Calculated properties

LaAlSeS (Pm, no. 6) (+1.6% biaxial strain in (001), no Poisson relaxation) was studied in DFT-PBEsol, where its energy relative to the unstrained structure equals 5.581 meV/atom and its average in-plane normal stress (+ tensile, − compressive) equals 2.360 GPa.
bromellite (BeO) (+2% biaxial strain in (10-10), no Poisson relaxation) was studied in MS-B86bl, where its energy relative to the unstrained structure equals 8.501 meV/atom and its average in-plane normal stress (+ tensile, − compressive) equals 9.769 GPa.
Within DFT (r2SCAN), Ga₂S₂Te (I4₁md, no. 109) ((110) in-plane biaxial strain of +0.75%) is found to have an energy relative to the unstrained structure of 0.526 meV/atom and an average in-plane normal stress (+ tensile, − compressive) of 0.428 GPa.
Within DFT (LDA), MgYScHfO₆ (R3, no. 146) ((0001) in-plane biaxial strain of -2.4%) is found to have an energy relative to the unstrained structure of 15.49 meV/atom and an average in-plane normal stress (+ tensile, − compressive) of -8.945 GPa.
potassium silver thorium sulfide (K₂Ag₂ThS₄) (C2/m, no. 12) (uniaxially strained by +1.6% along [100], zero transverse strain) was studied in SevenNet-0 (machine-learned potential), where its energy relative to the unstrained structure equals 1.226 meV/atom and its tension-positive uniaxial stress equals 0.944 GPa.
ordered Sn₀.₅Si₀.₅O₂ (I-4, no. 82) (uniaxially strained by -1.2% along [100]) was studied in DFT (r2SCAN), where its energy relative to the unstrained structure equals 0.523 meV/atom and its tension-positive uniaxial stress equals -0.416 GPa.
Within vdW-DF2, NaLiSrSiO₄ (I-4, no. 82) (-3% biaxial strain in (001), no Poisson relaxation) is found to have an energy relative to the unstrained structure of 17.21 meV/atom and an average in-plane normal stress (+ tensile, − compressive) of -7.622 GPa.
copper indium aluminum sulfide (Cu₂InAlS₄) (I-42m, no. 121) (uniaxially strained by -4.5% along [001]) was studied in mBEEF, where its energy relative to the unstrained structure equals 7.285 meV/atom and its tension-positive uniaxial stress equals -2.312 GPa.
Within optB88-vdW, AlBAs₂ (P-4m2, no. 115) (+1.5% biaxial strain in (001), no Poisson relaxation) is found to have an energy relative to the unstrained structure of 5.019 meV/atom and an average in-plane normal stress (+ tensile, − compressive) of 2.789 GPa.
Within DFT-PBEsol, zinc oxide (ZnO) (under +1.8% shear between [1-100] and [11-20]) is found to have an energy relative to the unstrained structure of 0.469 meV/atom and a tangential stress of 0.688 GPa.
Within SevenNet-l3i5 (machine-learned potential), cobalt platinum fluoride (CoPtF₆) (R-3, no. 148) ((10-10) in-plane biaxial strain of +0.8%) is found to have an energy relative to the unstrained structure of 0.343 meV/atom and an average in-plane normal stress (+ tensile, − compressive) of 0.512 GPa.
α-B (R-3m) (-1.2% biaxial strain in the (0001) plane) was studied in MACE-MPA-0+D3(BJ) (machine-learned potential), where its energy relative to the unstrained structure equals 3.060 meV/atom and its average in-plane normal stress (+ tensile, − compressive) equals -5.926 GPa.
Within SevenNet-0 (machine-learned potential), beryllium lithium vanadium oxide (BeLiVO₄) (I-4, no. 82) ((100) in-plane biaxial strain of +1.5%) is found to have an energy relative to the unstrained structure of 1.514 meV/atom and an average in-plane normal stress (+ tensile, − compressive) of 1.392 GPa.
Within r2SCAN+D3(BJ)-ATM, Tl₂Ga₂Se₃Te (R3m, no. 160) (+2.4% biaxial strain in (0001), no Poisson relaxation) is found to have an energy relative to the unstrained structure of 8.917 meV/atom and an average in-plane normal stress (+ tensile, − compressive) of 1.919 GPa.
Within DFT-PBEsol, sodium lithium cadmium oxide (NaLiCdO₂) (P3m1, no. 156) ((11-20) in-plane biaxial strain of +3%) is found to have an energy relative to the unstrained structure of 7.924 meV/atom and an average in-plane normal stress (+ tensile, − compressive) of 3.320 GPa.
Ba2NF (R-3m) (+1.6% biaxial strain in the (0001) plane) was studied in DFT-PBEsol, where its energy relative to the unstrained structure equals 3.373 meV/atom and its average in-plane normal stress (+ tensile, − compressive) equals 1.499 GPa.
In4AlGaP2As4 (Cm) (-1.5% biaxial strain in the (001) plane) was studied in PET-MAD-S 1.6+D3(BJ) (machine-learned potential), where its energy relative to the unstrained structure equals 4.934 meV/atom and its average in-plane normal stress (+ tensile, − compressive) equals -2.111 GPa.
Within DFT (r2SCAN), In₃AlP₂As₂ (Amm2, no. 38) (uniaxially strained by +1.5% along [001]) is found to have an energy relative to the unstrained structure of 1.131 meV/atom and a tension-positive uniaxial stress of 0.959 GPa.
In₄BAs₂PSb₂ (Cm, no. 8) ((001) in-plane biaxial strain of -0.8%) was studied in DFT-PBEsol, where its energy relative to the unstrained structure equals 1.089 meV/atom and its average in-plane normal stress (+ tensile, − compressive) equals -0.832 GPa.
Within hybrid DFT (HSE06), Hg₄CdSe₂Te₃ (Imm2, no. 44) ((010) in-plane biaxial strain of -1%) is found to have an energy relative to the unstrained structure of 1.565 meV/atom and an average in-plane normal stress (+ tensile, − compressive) of -0.755 GPa.
Within DFT-PBEsol, tetragonal SiS₂ (I-42d, no. 122) ((100) in-plane biaxial strain of -0.8%) is found to have an energy relative to the unstrained structure of 0.651 meV/atom and an average in-plane normal stress (+ tensile, − compressive) of -0.603 GPa.
Within SOGGA, Cu₂CdSnS₂Se₂ (C2, no. 5) ((001) in-plane biaxial strain of +1.5%) is found to have an energy relative to the unstrained structure of 2.400 meV/atom and an average in-plane normal stress (+ tensile, − compressive) of 1.229 GPa.
ordered In₀.₅Al₀.₅N (P3m1, no. 156) ((11-20) in-plane biaxial strain of +1%) was studied in DFT (r2SCAN), where its energy relative to the unstrained structure equals 2.595 meV/atom and its average in-plane normal stress (+ tensile, − compressive) equals 3.325 GPa.
CsHO (Cmc2₁, no. 36) ((001) in-plane biaxial strain of +3%) was studied in DFT (r2SCAN), where its energy relative to the unstrained structure equals 2.902 meV/atom and its average in-plane normal stress (+ tensile, − compressive) equals 0.821 GPa.
lead oxide (Pb₂O₃) (P2₁/c, no. 14) (uniaxially strained by +2% along [100]) was studied in DFT (r2SCAN), where its energy relative to the unstrained structure equals 2.170 meV/atom and its tension-positive uniaxial stress equals 2.186 GPa.
Within PET-OMat-S (machine-learned potential), B1 ZnSe ((001) in-plane biaxial strain of +2%) is found to have an energy relative to the unstrained structure of 5.806 meV/atom and an average in-plane normal stress (+ tensile, − compressive) of 2.293 GPa.
cesium calcium cadmium sulfide (Cs₂CaCd₂S₄) (C2/m, no. 12) (uniaxially strained by +2.4% along [100]) was studied in MACE-MPA-0 (machine-learned potential), where its energy relative to the unstrained structure equals 1.814 meV/atom and its tension-positive uniaxial stress equals 0.779 GPa.
Ca₄AsSeSCl (I-4m2, no. 119) (uniaxially strained by -0.5% along [100]) was studied in DFT (r2SCAN), where its energy relative to the unstrained structure equals 0.221 meV/atom and its tension-positive uniaxial stress equals -0.567 GPa.
Within hybrid DFT (HSE06), Pb₃Sn₂Se₄Te (R3m, no. 160) (under +2.25% shear between [0001] and [1-100]) (remark: doubtful: the cells may differ in a second way, such as a distortion that only some of them made, so their differences needn't come from the stated change) is found to have an energy relative to the unstrained structure of 0.486 meV/atom and a tangential stress of 0.684 GPa.
Within DFT (r2SCAN), ordered CdS₀.₂₅Se₀.₇₅ (Pm, no. 6) ((001) in-plane biaxial strain of -1.6%) is found to have an energy relative to the unstrained structure of 3.128 meV/atom and an average in-plane normal stress (+ tensile, − compressive) of -1.119 GPa.
Within Tersoff (force field), SiGe (Imm2) (-1.6% biaxial strain in the (001) plane) is found to have an energy relative to the unstrained structure of 6.452 meV/atom and an average in-plane normal stress (+ tensile, − compressive) of -2.888 GPa.
HgSb₂Se₂Cl₂ (C2/m, no. 12) ((001) in-plane biaxial strain of +1.6%) was studied in DFT-PBEsol, where its energy relative to the unstrained structure equals 1.906 meV/atom and its average in-plane normal stress (+ tensile, − compressive) equals 0.677 GPa.